Computed values

With ωB97M-V/SMD//B3LYP-D4 with no outer waters, we obtain for [Bi(C6H5O2)(H2O)6]2+ in water (distorted pentagonal bipyramidal, singlet, ligand bound by 1 phenolic O, protonated at phenolic O; ligand, in any protonation state: catecholate) a Wiberg bond order from Bi to the ligand's phenolic O of 0.57, a lowest Wiberg bond order from Bi to water of 0.13 and a highest Wiberg bond order from Bi to water of 0.26.